First-principles data

r2SCAN gives tetragonal NiRh4CuAl2 (space group #123) an interband ε2 at 3 eV of 15 and an interband ε2 at 5 eV of 5.5. r2SCAN+rVV10 predicts that triclinic C32H36Cl2N4O4Ru (space group #2) has an electron effective mass m* of 6.50 mₑ.